First-principles data

formula  system  theory  remark  ω_harm [cm-1]
SiO₂ (amorphous, surface OH: 4.1 nm⁻²)  band of the Si-O stretch of OH bonded to Si (mixed with the motion of the slab's own bonds; one mode per cell) at the reacting site after the step O-H* + O-SiCl3* → (O)2SiCl2* + HCl (earlier: SiCl4 binds at O-H and loses Cl as HCl), simulation cell of 1.5 nm²  rev-vdW-DF2  such values missed their lab check in r2SCAN+rVV10; one small patch, and a learned potential made the glass; the product may have lower forms  999